DFT results

Sr2Co2CP2 [C2/m]; MS-B86bl; density of states within about 0.2 eV of the Fermi energy 0.664 states/eV per atom
monoclinic In2 Sb2 Se3 Te3 [P2/m], at the lattice parameters of Bi2Sb2Se3Te3; LDA; density of states within about 0.2 eV of the Fermi energy 0.299 states/eV per atom
rhombohedral B1 Sb1 Se1 [R-3m], +1.5% isotropic strain within the (0001) plane; r2SCAN; density of states within about 0.2 eV of the Fermi energy 0.129 states/eV per atom
orthorhombic Ge1 Mo1 Si2 Ti4 [Imm2], +2.4% isotropic strain within the (001) plane; HSE06; density of states within about 0.2 eV of the Fermi energy 0.448 states/eV per atom; strain-induced change in total energy 10.39 meV/atom; mean in-plane normal stress in the tension-positive convention 4.531 GPa
Ti2CoNiSi2 [R3m]; optB88-vdW (remark: doubtful: the average over energy may be far from the value at the Fermi level itself, and can even change the other way); density of states within about 0.2 eV of the Fermi energy 0.692 states/eV per atom
TaRu [P4/mmm], -0.5% biaxial strain in the (100) plane; LDA; density of states within about 0.2 eV of the Fermi energy 0.992 states/eV per atom; average Fermi velocity 5.030 10⁵ m/s; strain-induced change in total energy 0.959 meV/atom; mean in-plane normal stress in the tension-positive convention -1.824 GPa
tetragonal O4 Ta1 Ti1 [I-4m2], +0.8% isotropic strain within the (001) plane; PBEsol; density of states within about 0.2 eV of the Fermi energy 0.630 states/eV per atom; spin polarization near the Fermi level 72.28 %; highest spin moment of any atom 0.545 μB; strain-induced change in total energy 1.372 meV/atom; mean in-plane normal stress in the tension-positive convention 2.530 GPa
MgTi2TaO6 [R3]; PBEsol (remark: doubtful: the average over energy may be far from the value at the Fermi level itself, and can even change the other way); density of states within about 0.2 eV of the Fermi energy 0.441 states/eV per atom
monoclinic Co2 Sc2 Zr3 [C2/m], at 4.5 GPa; PBEsol; density of states within about 0.2 eV of the Fermi energy 1.083 states/eV per atom
LiYbPb [P-6m2]; SCAN; density of states within about 0.2 eV of the Fermi energy 0.338 states/eV per atom
tetragonal Cr8 Ru1 [I4/mmm], -3% isotropic strain within the (001) plane; PBEsol; density of states within about 0.2 eV of the Fermi energy 1.004 states/eV per atom; strain-induced change in total energy 39.58 meV/atom; mean in-plane normal stress in the tension-positive convention -18.70 GPa
InAl3As2Bi2 [P3m1], on the lattice of InAl3As2Sb2; PBEsol; density of states within about 0.2 eV of the Fermi energy 0.153 states/eV per atom
cubic Co1 Ge1 Mn1 Rh1 [F-43m], -2% uniaxial strain parallel to [111]; HSE06; density of states within about 0.2 eV of the Fermi energy 0.243 states/eV per atom; spin polarization near the Fermi level 44.08 %; highest spin moment of any atom 3.837 μB
tetragonal Ga1 Lu4 Mg3 [P4/mmm]; PBEsol; density of states within about 0.2 eV of the Fermi energy 0.841 states/eV per atom
hexagonal Ni1 Sb2 V1 [P6_3/mmc]; r2SCAN; density of states within about 0.2 eV of the Fermi energy 0.632 states/eV per atom; GH 59.49 GPa; isotropic Young's modulus in the Voigt–Reuss–Hill (VRH) scheme 153.1 GPa; single-crystal elastic constant C11 172.3 GPa; single-crystal elastic constant C12 78.19 GPa; single-crystal elastic constant C13 96.52 GPa
tetragonal Ba4 Mg3 Zn1 [P4/mmm], +2.4% isotropic strain within the (001) plane; LDA; density of states within about 0.2 eV of the Fermi energy 0.810 states/eV per atom; strain-induced change in total energy 3.746 meV/atom; mean in-plane normal stress in the tension-positive convention 0.599 GPa